DFT results

- U$_2$H$_2$Br$_3$Cl (P3m1): r2SCAN+rVV10 magnetic moment 0.00 μB/atom
- Yb2Te4O11 (C2/c): r2SCAN magnetic moment 0.12 μB/atom
- Ag$_2$Cr$_3$TaS$_8$ (P1): r2SCAN magnetic moment 0.00 μB/atom
- NpSnCl6 (R-3): r2SCAN+rVV10 magnetic moment 0.38 μB/atom
- Hf$_6$CrSi$_2$ (P$\bar{6}$2m): r2SCAN magnetic moment 0.00 μB/atom
- RbGdP2Se6 (P21): r2SCAN+rVV10 magnetic moment 0.70 μB/atom
- MgVSi$_2$O$_6$ (C2/c): r2SCAN+U magnetic moment 0.00 μB/atom
- Co$_5$Zn (C2/m): r2SCAN magnetic moment 1.49 μB/atom
- YRuO3 (Pnma): r2SCAN magnetic moment 0.00 μB/atom
- Hf$_2$Cr$_4$Zn$_3$C$_3$ (C2/c): r2SCAN magnetic moment 0.00 μB/atom
- Mn3Ir (P63/mmc): r2SCAN magnetic moment 1.00 μB/atom
- Ni$_3$In$_2$Te$_2$ (R$\bar{3}$m): r2SCAN magnetic moment 0.05 μB/atom
- C$_5$H$_{12}$CuN$_2$O$_4$ (P$\bar{1}$): r2SCAN+rVV10 magnetic moment 0.00 μB/atom
- VPd$_2$Au (Cmcm): r2SCAN magnetic moment 0.00 μB/atom
- Cs$_2$CoBr$_4$ (P2$_1$/m): r2SCAN+U+rVV10 magnetic moment 0.00 μB/atom
- NaPu5Br12 (C2/m): r2SCAN+rVV10 magnetic moment 1.61 μB/atom
- Cs$_2$RbNpBr$_6$ (P2$_1$/c): r2SCAN+rVV10 magnetic moment 0.40 μB/atom
- ZnGaCrO4 (Imma): r2SCAN+U magnetic moment 0.00 μB/atom
- SrAg$_2$CrF$_8$ (P2/m): r2SCAN+U magnetic moment 0.17 μB/atom
- KCuFe2Cl8 (P-3): r2SCAN+U+rVV10 magnetic moment 0.00 μB/atom
- C36 Laves phase TaCo$_2$: r2SCAN magnetic moment 1.09 μB/atom
- Sc3AuN (Pm-3m): r2SCAN magnetic moment 0.15 μB/atom
- Ac$_2$FePuO$_8$ (P$\bar{1}$): r2SCAN+U magnetic moment 0.33 μB/atom
- Ra2AmIrO6 (Fm-3m): r2SCAN magnetic moment 0.40 μB/atom